{"compound": "a-SiO2 surface, OH coverage 4.1 nm⁻²", "system": "etch step (*O)3SiF + HF(g) + H2O(g) → (*O)2SiF2 + *OH + H2O(g) (HF breaking the Si-O back bond, with H2O as the proton's relay), bonded neighbors of one Si in the initial state: F (1.59 Å), O (1.60 Å), O (1.62 Å), O (1.63 Å), lateral cell area 1.45 nm²", "method": "rev-vdW-DF2//r2SCAN+rVV10", "remark": "r2SCAN+rVV10 missed its lab check on barriers; a higher saddle may lie on the way; one patch of a glass that a learned potential made; one site of one small amorphous model; the reference surface relaxed to a lower form; the surface is metastable, as it has a lower form", "forward activation barrier starting from the adsorbed reactant [eV]": 0.71, "transition-state energy relative to the separated reactants [eV]": -0.59, "reverse reaction barrier with the products still adsorbed [eV]": 0.97}
{"compound": "amorphous phase of InGaZnO4 (270 K/ps quench)", "system": "11 O atoms (those within 4 Å of the defect) at an O vacancy holding one H (charge +1; as H on metal; the missing O was bonded to 2 In and 2 Zn; nearest metals Zn at 1.8 Å, Zn at 1.8 Å, In at 2.6 Å, In at 2.7 Å and Ga at 2.8 Å)", "method": "r2SCAN", "remark": "not checked against measurements; a learned potential made the glass; without the cell's charged background, about 0.2 eV higher per unit of positive charge", "initial-state contribution to the mean oxygen 1s binding-energy shift from the same atoms in the absence of the defect [eV]": 0.12}
{"compound": "(111) facet of MgO, hydroxylated to 13.1 bridging OH per nm²", "system": "surface O atom (bonded to 2 H and 3 Mg; donating an H bond to Cl, donating an H bond to O; 0.2 Å above the adsorbate-free surface's top heavy atom) beside intact adsorbed TiCl4, surface coverage 1.09 nm⁻²", "method": "PBEsol ΔSCF on r2SCAN+rVV10 geometries", "remark": "its lab check passed, but had no case like this; a bond of the surface opens", "O 1s binding energy (referenced to the vacuum level of the adsorbate-free surface, calibrated to one measured line) [eV]": 536.16, "O 1s binding energy shift relative to the substrate peak [eV]": 3.79}
{"compound": "gas-phase dissociation WF5(OiPr)⁻ → WF4(OiPr)⁻ + F", "method": "ωB97M-V//ωB97X-D3(BJ)", "remark": "not checked against measurements", "0 K dissociation energy [eV]": 5.63}
{"compound": "monoclinic ZrO2", "space_group": "P21/c", "system": "C on O's site, charge +3, spin 1/2, on the O site with 3 Zr at a mean 2.09 Å, about C1 symmetry, nucleus: O with 1 C at 1.39 Å and 3 Zr at 2.21 to 2.65 Å, 1.39 Å from the atom with the most spin", "method": "HSE06", "principal component of A(¹⁷O) with the smallest absolute value [MHz]": 2.82, "¹⁷O A-tensor eigenvalue of intermediate magnitude [MHz]": 6.28, "largest-magnitude principal value of the ¹⁷O hyperfine tensor [MHz]": -40.6, "core-polarization contribution to the ¹⁷O isotropic hyperfine coupling constant [MHz]": 10.9}
{"compound": "hafnium dioxide (HfO2)", "system": "O primary knock-on atom (PKA), monoclinic baddeleyite structure, axes a < b < c, β = 99°, bonded to 3 Hf, 192-atom cell at 0 K, kicked along [-1 -0.35 0.36], 68° from pointing at a bonded neighbour, on a line that passes 0.8 Å from the Hf atom 3.5 Å ahead, one trajectory after a recoil of 35.7 eV", "method": "r2SCAN molecular dynamics", "primary knock-on atom (PKA) kinetic energy E_k at a simulation time of 2.71 fs [eV]": 34.30, "primary knock-on atom (PKA) kinetic energy E_k at a simulation time of 3.8 fs [eV]": 33.22, "primary knock-on atom (PKA) kinetic energy E_k at a simulation time of 5.46 fs [eV]": 31.37, "primary knock-on atom (PKA) kinetic energy E_k at a simulation time of 8.33 fs [eV]": 27.61, "primary knock-on atom (PKA) kinetic energy E_k at a simulation time of 12.68 fs [eV]": 14.30, "primary knock-on atom (PKA) kinetic energy E_k at a simulation time of 18.58 fs [eV]": 13.79}
{"compound": "reaction Ir(cod)* + O* → Ir* + cyclo[CH(O)CH2CH2CHCHCH2CH2CH]* on Ir(111)", "system": "cod: 1,5-cyclooctadiene", "method": "r2SCAN+rVV10//rev-vdW-DF2", "remark": "this method puts whole depositions too far uphill", "reaction energy at infinite separation of the adsorbed species [eV]": 1.58}
{"compound": "amorphous Ta2O5 surface bearing 4.7 OH groups per nm²", "system": "MoCl5 adsorbed, in-plane cell area 1.27 nm²", "method": "optB88-vdW//r2SCAN+rVV10", "remark": "not checked against measurements; includes a surface proton's move; one patch of a glass that a learned potential made; the slab has a lower form", "energy change on adsorption of the intact molecule (negative if bound) [eV]": -2.45}
{"compound": "Ag grown pseudomorphically on Pd(110)", "system": "1 monolayer", "method": "r2SCAN+rVV10", "remark": "the slab's magnetism may be an artefact", "workfunction [eV]": 4.45, "minimum first-layer–substrate Pd distance [angstrom]": 2.78, "average Bader charge of the first-layer atoms [e]": 0.09, "abs(m_s) per atom in the topmost layer, Hirshfeld partitioning [Bohr magnetons]": 0.01, "surface-layer d-band centre with respect to the Fermi level [eV]": -3.75}
{"compound": "threefold-coordinated Ge atom bonded to three Si atoms near the interface of strain-relaxed Si0.75Ge0.25(001) with SiO2", "system": "0.5 Å into the Si0.75Ge0.25 from interface 2, total charge 0, reaction: Ge• + H2 → Ge-H + H", "method": "RPBE", "remark": "one path at one site in one model; the released atom ends up bonded, not free; the same calculation in HSE06 missed its lab check", "energy of the transition state with respect to the neutral dangling bond plus free H2 [eV]": 1.20, "energy of the reaction-path end point relative to the neutral dangling bond and H2 at infinite separation [eV]": 0.46, "reaction energy for infinitely separated reactants and products [eV]": 1.50}
{"compound": "gas-phase reaction Nb(O)H3 → Nb(O)H2 + H", "method": "a collision-limit estimate on CCSD(T)//PBE0-D3(BJ)", "remark": "not checked against measurements", "upper-limit estimate of log10(k_∞ / s⁻¹) at T = 200 °C": -15.0, "upper-limit estimate of log10(k_∞ / s⁻¹) at T = 300 °C": -9.4, "upper-limit estimate of log10(k_∞ / s⁻¹) at T = 400 °C": -5.4}
{"compound": "EtCpH adsorbed on Ni/Si-terminated NiSi(111)", "system": "EtCpH: 1-ethylcyclopentadiene", "method": "r2SCAN+rVV10//rev-vdW-DF2", "remark": "the same calculation in rev-vdW-DF2 missed its lab check", "adsorption energy, with more negative values meaning stronger binding [eV]": -2.35, "reaction energy of formation from gaseous CH4 and gaseous H2 [eV]": 5.67}
{"compound": "pristine tungsten (110) substrate", "system": "C atom (in C8H22MoN4; bonded to 3 H and N; one of 5 alike) of reacted Mo(NMe2)4 (split into C8H22MoN4 (on W) and 2 × H (on W)), surface coverage 0.88 nm⁻²", "method": "PBEsol ΔSCF on r2SCAN+rVV10 geometries", "remark": "not checked against measurements; other products may be lower", "core-level C 1s binding-energy shift (relative to C bonded to 3 H and N in gaseous Mo(NMe2)4, after adding the adsorbate-free surface's work function) [eV]": -0.49}
{"compound": "non-crystalline In–Ga–Zn oxide with [In]:[Ga]:[Zn] = 2:2:1", "system": "In atom (bonded to 5 O at 2.04 to 2.47 Å), quenched structure 4, no defects", "method": "r2SCAN with semicore states", "remark": "such values missed their lab check, which had only other elements; a learned potential made the glass", "¹¹⁵In quadrupole coupling C_Q (eQV_zz/h) [MHz]": -180}
{"compound": "gas-phase dissociative ionization e⁻ + InMe3(thf) → InMe3 + THF⁺ + 2 e⁻", "system": "thf: tetrahydrofuran", "method": "B2GP-PLYP-D3(BJ)//ωB97X-D3(BJ)", "remark": "not checked against measurements", "thermodynamic energy threshold E_thr at 0 K [eV]": 9.96}
{"compound": "α-aluminium oxide", "space_group": "R-3c", "system": "Ni dopant on an Al site, defect charge -1, spin moment 2 μ_B, concentration 1·10²⁰ cm⁻³, neglecting scattering by free electrons and holes", "method": "HSE06 (partly with r2SCAN force constants) + T-matrix and Boltzmann transport", "remark": "the same calculation in r2SCAN missed its lab check on dopants that give free carriers; the defect's scattering is probably a little low; leaves out scattering by the defect's spin or reorientation", "300 K lattice thermal conductivity k_⊥c [W/m-K]": 32.0, "lattice thermal conductivity along the c axis at 300 K [W/m-K]": 33.0}
{"compound": "gallium(III) arsenide (GaAs)", "space_group": "F-43m", "system": "pure shear stress on the (110) plane in the [1-10] direction", "method": "RPBE", "true stress in shear at 1.4% strain [GPa]": 0.39, "true stress in shear at 3.5% strain [GPa]": 0.98, "true stress in shear at 7% strain [GPa]": 1.93, "true stress in shear at 10.5% strain [GPa]": 2.83, "true stress in shear at 14% strain [GPa]": 3.66, "true stress in shear at 17.5% strain [GPa]": 4.39}
{"compound": "addition MoO2Br2(g) + CH4(g) → Mo(CH3O)(OH)Br2(g)", "method": "transition-state theory with Eckart tunneling on r2SCAN-D4//ωB97X-D3(BJ)", "remark": "not checked against measurements; needs a change of spin, so may be far slower; may be far slower at low pressure; a path in another spin may be far faster", "log10 k (k in cm³ molecule⁻¹ s⁻¹, 100 °C, singlet path, high-pressure limit)": -58.0, "log10 k (k in cm³ molecule⁻¹ s⁻¹, 200 °C, singlet path, high-pressure limit)": -48.5, "log10 k (k in cm³ molecule⁻¹ s⁻¹, 300 °C, singlet path, high-pressure limit)": -42.3, "log10 k (k in cm³ molecule⁻¹ s⁻¹, 400 °C, singlet path, high-pressure limit)": -37.9}
{"compound": "β-silicon nitride", "space_group": "P63/m", "system": "Ga dopant on a Si site, charge 0, spin 1/2, about Cs symmetry, nucleus: N with 3 Si at 1.74 to 1.76 Å, 2.82 Å from the atom with the most spin, mean of 2 alike", "method": "DD-PBE0 on HSE06 geometries", "isotropic part of the nitrogen-14 hyperfine tensor [MHz]": 6.91, "dipolar hyperfine coupling T of ¹⁴N (A∥ = A_iso + 2T) [MHz]": 5.71, "e²Qq/h (¹⁴N) [MHz]": -1.36, "site spin magnetisation (Voronoi-cell integration) [electrons]": 0.100}
{"compound": "reaction TeHCl(g) + e⁻ → TeCl(g) + H⁻(g)", "method": "r2SCAN-D4//ωB97X-D3(BJ)", "remark": "not checked against measurements", "thermodynamic energy threshold E_thr at 0 K [eV]": 1.84}
{"compound": "the gas-phase dissociation HfCl(NMe2)⁻ → HfCl⁻ + NMe2", "method": "ωB97M-V//ωB97X-D3(BJ)", "remark": "not checked against measurements", "0 K dissociation energy [eV]": 4.26}
{"compound": "pair of neutral Mg and Ru atoms in vacuum", "system": "ΔE = E_pair − ΣE_atom, lowest electronic state identified", "method": "scalar-relativistic ωB97M-V", "remark": "not checked against measurements", "two-body interaction energy at 0.2 Å separation [eV]": 9739.3, "two-body interaction energy at 0.25 Å separation [eV]": 5977.9, "two-body interaction energy at 0.3 Å separation [eV]": 3900.5, "two-body interaction energy at 0.35 Å separation [eV]": 2690.9, "two-body interaction energy at 0.4 Å separation [eV]": 1936.0, "two-body interaction energy at 0.45 Å separation [eV]": 1409.4}
{"compound": "Pd3Te2", "space_group": "Cmcm", "system": "r²SCAN meta-GGA geometry, axes labelled b, c, a from longest to shortest", "method": "PBEsol", "specific Sharvin conductance, (111) plane [×10¹⁵ S/m²]": 0.624}
{"compound": "amorphous form of Ga2O3", "system": "O atom (bonded to 3 Ga; 2.91 Å from the defect) at an O vacancy holding one H (charge -1; as H on metal; the missing O was bonded to 3 Ga; nearest metals Ga at 1.7 Å, Ga at 1.8 Å, Ga at 2.5 Å, Ga at 3.0 Å and Ga at 3.7 Å)", "method": "r2SCAN", "remark": "such values missed their lab check; a learned potential made the glass; metals trap two of the electrons, and in HSE06 such forms are almost never as stable as charge +1", "nuclear quadrupole coupling constant C_Q of ¹⁷O [MHz]": 6.36, "asymmetry parameter of the nuclear quadrupole interaction": 0.13}